Computed values

HSE06 ΔSCF on r2SCAN+rVV10 geometries gives a surface Zn atom (bonded to H and 3 O; 0.9 Å below the adsorbate-free surface's top heavy atom) beside intact adsorbed SiHCl3 on bare a-InGaZnO4 surface (coverage 0.86 per nm²) (remark: its lab check passed, but had no case like this; one small patch, and a learned potential made the glass; partly dissociated, with a bond stretched by over 18%; at best metastable, as a reacted form is lower) a core-level Zn 2p3/2 binding-energy shift (relative to the substrate's own line) of 1.31 eV.
PBEsol ΔSCF on r2SCAN+rVV10 geometries gives a surface Zn atom (bonded to 3 O; 0.3 Å below the surface's top heavy atom; one of 8 alike) of bare wurtzite ZnO(10-10) a core-level Zn 2p3/2 binding-energy shift (relative to the substrate's own line) of 0.78 eV.